MnPrO$_{4}$ in I4$_{1}$/amd, transition: Néel by HSE06 fit to orders => θ$_{CW}$ (HSE06, fit to magnetic configurations) -21 K